Q: What does r2SCAN give for an O atom (bonded to 3 In; 1.83 Å from the defect) at interstitial H (charge -1; as a hydroxyl; nearest metals Ga at 2.5 Å, In at 2.7 Å, In at 2.9 Å, In at 2.9 Å and Zn at 3.0 Å) in InGaZnO4 (amorphous) (remark: not checked against measurements; a learned potential made the glass; it may ionize in a larger cell; metals trap two of the electrons, and in HSE06 such forms are almost never as stable as charge +1; includes a lasting rearrangement of the glass; without the cell's charged background, about 0.2 eV higher per unit of positive charge; with the core hole its sign may differ)?
A: The initial-state O 1s binding energy relative to the average for oxygen in the defect-free film is -0.01 eV and the O 1s binding energy shift in the initial-state approximation, relative to the same atom without the defect is 0.41 eV.